trigonal Mo1 S2 Se6 W3 [#156], biaxially strained by +1.5% in the (0001) plane, cell otherwise fixed | GFN1-xTB (tight binding) (remark: doubtful: it relaxed to a cell whose proportions differ from the given one's by over 8%) | total energy per atom referenced to zero strain 5.108 meV atom⁻¹ | ⟨σ∥⟩ (tension positive) 2.862 GPa
Pb6S3SeTe2 [C2/m], +5.4% shear strain between [010] and [100] | PET-OMat-S (machine-learned potential) | total energy per atom referenced to zero strain 11.18 meV atom⁻¹ | shear stress τ 2.222 GPa
Ag2SnGeBr6 [R3], -3% uniaxial strain along [0001] | r2SCAN+SOC | total energy per atom referenced to zero strain 0.886 meV atom⁻¹ | longitudinal stress in uniaxial tension (+) or compression (−) -0.284 GPa
Mg4ZnO5 [I4/m], +0.5% biaxial strain in the (100) plane | DFT (LDA) | total energy per atom referenced to zero strain 0.503 meV atom⁻¹ | ⟨σ∥⟩ (tension positive) 1.751 GPa
CdSiBi2 [I-42d], -2% uniaxial strain along [100] | DFT-PBEsol | total energy per atom referenced to zero strain 1.253 meV atom⁻¹ | longitudinal stress in uniaxial tension (+) or compression (−) -0.558 GPa
Sn3Ge5 [P-4m2], +1.5% biaxial strain in the (110) plane | HISS | total energy per atom referenced to zero strain 4.341 meV atom⁻¹ | ⟨σ∥⟩ (tension positive) 1.682 GPa
monoclinic Al1 Ga1 In4 N6 [#6], +1% uniaxial deformation along [100] | GFN1-xTB (tight binding) | total energy per atom referenced to zero strain 0.588 meV atom⁻¹ | longitudinal stress in uniaxial tension (+) or compression (−) 0.945 GPa
half-Heusler ScRhTe, biaxially strained by +2.25% in the (001) plane, cell otherwise fixed | rev-vdW-DF2 | total energy per atom referenced to zero strain 15.62 meV atom⁻¹ | ⟨σ∥⟩ (tension positive) 4.989 GPa
orthorhombic Si1 Te2 [#72], (001) plane strained biaxially by -1.5% | HSE06+D3(BJ) | total energy per atom referenced to zero strain 1.915 meV atom⁻¹ | ⟨σ∥⟩ (tension positive) -0.702 GPa
CdHgSeTe [Pm], +1.6% uniaxial strain along [001] | MACE-MPA-0 (machine-learned potential) | total energy per atom referenced to zero strain 0.977 meV atom⁻¹ | longitudinal stress in uniaxial tension (+) or compression (−) 0.579 GPa
rhombohedral Li1 O6 Sc2 Ta1 [#146], biaxially strained by +2.25% in the (0001) plane, cell otherwise fixed | optPBE-vdW | total energy per atom referenced to zero strain 11.27 meV atom⁻¹ | ⟨σ∥⟩ (tension positive) 6.904 GPa
Na2YBiTe4 [P2/m], +1% biaxial strain in the (100) plane | DFT (r2SCAN) | total energy per atom referenced to zero strain 1.063 meV atom⁻¹ | ⟨σ∥⟩ (tension positive) 0.517 GPa
Ra2AsI [R-3m], -3% uniaxial strain along [11-20] | DFT (r2SCAN) | total energy per atom referenced to zero strain 4.306 meV atom⁻¹ | longitudinal stress in uniaxial tension (+) or compression (−) -0.992 GPa
rhombohedral Al1 Ga3 In1 N5 [#160], biaxially strained by +1.6% in the (0001) plane, cell otherwise fixed | DFT-PBEsol | total energy per atom referenced to zero strain 7.861 meV atom⁻¹ | ⟨σ∥⟩ (tension positive) 6.347 GPa
tetragonal Si5 Sn1 [#119], +3.6% strain along [110], no Poisson relaxation | GFN1-xTB (tight binding) | total energy per atom referenced to zero strain 10.54 meV atom⁻¹ | longitudinal stress in uniaxial tension (+) or compression (−) 3.916 GPa
Ge3Si [P3m1], +2% biaxial strain in the (0001) plane, other dimensions held | AM05 | total energy per atom referenced to zero strain 9.956 meV atom⁻¹ | ⟨σ∥⟩ (tension positive) 3.401 GPa
orthorhombic Mg2 O7 Sr1 Ti2 [#44], -3% strain along [100], no Poisson relaxation | DFT (r2SCAN) | total energy per atom referenced to zero strain 10.66 meV atom⁻¹ | longitudinal stress in uniaxial tension (+) or compression (−) -10.67 GPa
tetragonal Ag1 Ga2 Zr1 [#123], (001) plane strained biaxially by +3% | SOGGA (remark: doubtful) | total energy per atom referenced to zero strain 15.19 meV atom⁻¹
rhombohedral Cd1 Hg1 S4 Zn2 [#160], -3% uniaxial deformation along [11-20] | DFT (LDA) | total energy per atom referenced to zero strain 4.111 meV atom⁻¹ | longitudinal stress in uniaxial tension (+) or compression (−) -2.031 GPa
2H-SnS2 [P-3m1], +2.25% shear strain between [0001] and [11-20] | PET-OMAD-S+D3(BJ) (machine-learned potential) (remark: doubtful: it relaxed to a cell whose proportions differ from the given one's by over 8%) | total energy per atom referenced to zero strain 0.542 meV atom⁻¹ | shear stress τ 0.364 GPa
trigonal S1 Se3 Zn4 [#156], biaxially strained by -1.5% in the (0001) plane, cell otherwise fixed | DFT (r2SCAN) | total energy per atom referenced to zero strain 5.138 meV atom⁻¹ | ⟨σ∥⟩ (tension positive) -2.586 GPa
MgAl2O4 spinel, -4.5% uniaxial deformation along [111] | rigid-ion Morse (force field) | total energy per atom referenced to zero strain 18.12 meV atom⁻¹ | longitudinal stress in uniaxial tension (+) or compression (−) -13.43 GPa
hexagonal Ca2 I1 N1 [#194], (10-10) plane strained biaxially by +3% | DFT (LDA) | total energy per atom referenced to zero strain 14.14 meV atom⁻¹ | ⟨σ∥⟩ (tension positive) 3.331 GPa
δ-GaSe, +2% uniaxial deformation along [11-20] | CHGNet 0.3.0+D3(BJ) (machine-learned potential) | total energy per atom referenced to zero strain 1.067 meV atom⁻¹ | longitudinal stress in uniaxial tension (+) or compression (−) 0.766 GPa
hexagonal diamond Si [P63/mmc], -1% uniaxial strain along [0001] | GFN1-xTB (tight binding) | total energy per atom referenced to zero strain 1.070 meV atom⁻¹ | longitudinal stress in uniaxial tension (+) or compression (−) -1.557 GPa
tetragonal Ge1 Si4 Sn1 [#119], applied [110]–[001] shear of +3.6% | DFT (r2SCAN) | total energy per atom referenced to zero strain 6.157 meV atom⁻¹ | shear stress τ 2.419 GPa
wurtzite AlN [P63mc], +2.25% shear strain between [0001] and [1-100] | PET-OMat-S (machine-learned potential) | total energy per atom referenced to zero strain 1.888 meV atom⁻¹ | shear stress τ 2.559 GPa
monoclinic Pd1 Pt2 Sc2 Zr1 [#15], (001) plane strained biaxially by +1% | SevenNet-0 (machine-learned potential) | total energy per atom referenced to zero strain 1.724 meV atom⁻¹ | ⟨σ∥⟩ (tension positive) 1.413 GPa
tetragonal Cd4 Se5 Sn1 [#82], biaxially strained by +3% in the (001) plane, cell otherwise fixed | DFT (r2SCAN) | total energy per atom referenced to zero strain 15.66 meV atom⁻¹ | ⟨σ∥⟩ (tension positive) 2.577 GPa
A-type La2O3, (10-10) plane strained biaxially by +1.6% | DFT (r2SCAN) | total energy per atom referenced to zero strain 2.757 meV atom⁻¹ | ⟨σ∥⟩ (tension positive) 1.764 GPa
orthorhombic C1 Si2 Sn1 [#42], biaxially strained by +3.6% in the (001) plane, cell otherwise fixed | MS1 | total energy per atom referenced to zero strain 34.17 meV atom⁻¹ | ⟨σ∥⟩ (tension positive) 7.790 GPa
tetragonal Sn1 Sr4 Te5 [#139], -1.5% uniaxial deformation along [001] | WC | total energy per atom referenced to zero strain 2.486 meV atom⁻¹ | longitudinal stress in uniaxial tension (+) or compression (−) -1.573 GPa